Calculated properties

crystal	system	method	remark	bilayer energy minus that of the AcBbA BcCaB stacking order [meV per unit cell]	interlayer distance between facing atomic planes [Å]
a bilayer of α-In2Se3 (fourfold side down) on α-In2Se3 (fourfold side up) in AcBbA AbBcA stacking	at -2% biaxial strain, sites lettered from the bottom, anions in capitals	optB86b-vdW	not checked against measurements; a layer's own planes slip at some shifts, so it may keep its form only by symmetry; sensitive to the choice of valence shells	87.76	3.779